First-principles data

Q: What does DFT (LDA) give for polar orthorhombic (Pca21) HfO2 with Ca on 3.12% of the cation sites and Nb on 6.25% of the cation sites (stress-free, one quasi-random Hf29Nb2CaO64 cell) (remark: not checked against measurements)?
A: The ε∞ (mean) is 5.26.

Q: What does DFT-PBEsol give for polar Pca2₁ Hf0.5Zr0.5O2 with cation-site fractions of 6.25% Sc and 6.25% Ta (zero pressure, one Hf14Zr14Sc2Ta2O64 SQS) (remark: not checked against measurements)?
A: The ε∞ (mean) is 5.38.

Task: estimate the DFT (LDA) result for tetragonal (P42/nmc) Hf0.5Zr0.5O2 with N on 1.56% of the anion sites and F on 1.56% of the anion sites (stress-free, one quasi-random Hf16Zr16O62NF cell) (remark: not checked against measurements).
Answer: ε∞ (mean) 5.42

Task: estimate the r²SCAN+rVV10 result for monoclinic P21/c Hf0.5Zr0.5O2 with 6.25% cation-site Lu doping and 1.56% of O sites vacant for charge compensation (zero pressure, one Hf15Zr15Lu2O63 SQS) (remark: not checked against measurements).
Answer: ε∞ (mean) 4.67

Task: estimate the r²SCAN+rVV10 result for the tetragonal polymorph of HfO2 (P42/nmc) with titanium replacing 6.25% of the host cations (epitaxial constraint: polar phase (111), biaxial strain +1%, orientation of lowest energy for this phase, 1 SQS, Hf30Ti2O64) (remark: not checked against measurements; the tetragonal cell is distorted, and is tetragonal only on average).
Answer: ε∞ (mean) 4.81

Task: estimate the r²SCAN+rVV10 result for 3.12 cat.% Y + 3.12 cat.% Ga co-doped tetragonal Hf0.5Zr0.5O2 (P42/nmc) with compensating O vacancies on 1.56% of O sites (zero pressure, one Hf15Zr15YGaO63 SQS) (remark: not checked against measurements; the tetragonal cell is distorted, and is tetragonal only on average).
Answer: ε∞ (mean) 4.84

Q: What does r²SCAN+rVV10 give for ZrO2:La,Ti (P21/c monoclinic), La on 12.5% and Ti on 6.25% of cation sites, compensating vacancies on 3.12% of O sites (zero pressure, one Zr26La4Ti2O62 SQS) (remark: not checked against measurements)?
A: The ε∞ (mean) is 4.89.

Q: What does DFT (LDA) give for t-Hf0.5Zr0.5O2:Al (P42/nmc) with 6.25% Al on the cation sublattice and 1.56% charge-compensating V_O on the O sublattice (epitaxial constraint: polar phase (111), biaxial strain +3%, orientation of lowest energy for this phase, 1 SQS, Hf15Zr15Al2O63) (remark: not checked against measurements; the tetragonal cell is distorted, and is tetragonal only on average)?
A: The ε∞ (mean) is 5.17.

Q: What does DFT-r2SCAN give for P42/nmc Hf0.25Zr0.75O2 containing 3.12% uncompensated V_O per O site (zero pressure, one Zr24Hf8O62 SQS) (remark: not checked against measurements)?
A: The ε∞ (mean) is 5.42.

Task: estimate the r²SCAN+rVV10 result for monoclinic (P21/c) HfO2 with In on 12.5% of the cation sites and compensating vacancies on 3.12% of the O sites (stress-free, one quasi-random Hf28In4O62 cell) (remark: not checked against measurements).
Answer: ε∞ (mean) 4.48

Q: What does r²SCAN+rVV10 give for monoclinic (P21/c) ZrO2 with Sr on 6.25% of the cation sites and compensating vacancies on 3.12% of the O sites, with the dopants filling adjacent cation planes in turn, normal to the polar phase's c axis (stress-free, Zr30Sr2O62 cell) (remark: not checked against measurements)?
A: The ε∞ (mean) is 4.75.

Q: What does DFT (LDA) give for Pca2₁ HfO2 with 6.25% Eu on cation sites, compensated by vacancies on 1.56% of O sites (zero pressure, one Hf30Eu2O63 SQS) (remark: not checked against measurements)?
A: The ε∞ (mean) is 5.11.

Q: What does r²SCAN+rVV10 give for tetragonal (P42/nmc) HfO2 with Al on 6.25% of the cation sites and compensating vacancies on 1.56% of the O sites (clamped to the polar phase's (001) plane at 0% biaxial strain, in its own lowest orientation, one quasi-random Hf30Al2O63 cell) (remark: not checked against measurements; the tetragonal cell is distorted, and is tetragonal only on average)?
A: The ε∞ (mean) is 4.61.

Q: What does DFT-r2SCAN give for P42/nmc-phase Hf0.5Zr0.5O2 (tetragonal) (zero pressure, one Hf16Zr16O64 SQS) (remark: not checked against measurements)?
A: The ε∞ (mean) is 4.91.

Task: estimate the DFT (LDA) result for P42/nmc ZrO2 containing 3.12% uncompensated V_O per O site (constrained to polar-phase (111) (ε_biaxial = +2%), own most stable orientation, Zr32O62 per cell) (remark: not checked against measurements).
Answer: ε∞ (mean) 6.16

Task: estimate the DFT (LDA) result for (Lu, Ta)-codoped t-Hf0.5Zr0.5O2 (P42/nmc) with dopants on 3.12% and 3.12% of cation sites, respectively (zero pressure, one Hf15Zr15LuTaO64 SQS) (remark: not checked against measurements).
Answer: ε∞ (mean) 5.41

Task: estimate the DFT (LDA) result for tetragonal (P42/nmc) HfO2 with In on 3.12% of the cation sites and Nb on 3.12% of the cation sites (stress-free, one quasi-random Hf30InNbO64 cell) (remark: not checked against measurements).
Answer: ε∞ (mean) 5.26

Task: estimate the DFT-r2SCAN result for (Si, Ti)-codoped t-HfO2 (P42/nmc) with dopants on 3.12% and 3.12% of cation sites, respectively (zero pressure, one Hf30SiTiO64 SQS) (remark: not checked against measurements; the tetragonal cell is distorted, and is tetragonal only on average).
Answer: ε∞ (mean) 4.71

Task: estimate the DFT-PBEsol result for Pca2₁ Hf0.5Zr0.5O2 with 6.25% Er on cation sites, compensated by vacancies on 1.56% of O sites (zero pressure, one Hf15Zr15Er2O63 SQS) (remark: not checked against measurements).
Answer: ε∞ (mean) 5.25

Q: What does DFT-r2SCAN give for tetragonal (P42/nmc) ZrO2 with Gd on 6.25% of the cation sites and compensating vacancies on 1.56% of the O sites (clamped to the polar phase's (111) plane at -3% biaxial strain, in its own lowest orientation, one quasi-random Zr30Gd2O63 cell) (remark: not checked against measurements; the tetragonal cell is distorted, and is tetragonal only on average)?
A: The ε∞ (mean) is 4.83.

Q: What does DFT-r2SCAN give for tetragonal (P42/nmc) ZrO2 with Si on 3.12% of the cation sites (stress-free, one quasi-random Zr31SiO64 cell) (remark: not checked against measurements)?
A: The ε∞ (mean) is 5.03.

Q: What does r²SCAN+rVV10 give for tetragonal (P42/nmc) HfO2 with Ga on 12.5% of the cation sites and Ta on 12.5% of the cation sites (stress-free, one quasi-random Hf24Ga4Ta4O64 cell) (remark: not checked against measurements; the tetragonal cell is distorted, and is tetragonal only on average; the cell is held, and may deform if free)?
A: The ε∞ (mean) is 4.73.

Q: What does DFT-r2SCAN give for monoclinic (P21/c) Hf0.5Zr0.5O2 with Mg on 3.12% of the cation sites and W on 3.12% of the cation sites (stress-free, one quasi-random Hf15Zr15MgWO64 cell) (remark: not checked against measurements)?
A: The ε∞ (mean) is 4.74.

Q: What does DFT-r2SCAN give for baddeleyite-type (P21/c) HfO2 with 12.5% Ta substitution and 3.12% charge-compensating vacancies, both as a share of cation sites (zero pressure, one Hf27Ta4O64 SQS) (remark: not checked against measurements)?
A: The ε∞ (mean) is 4.63.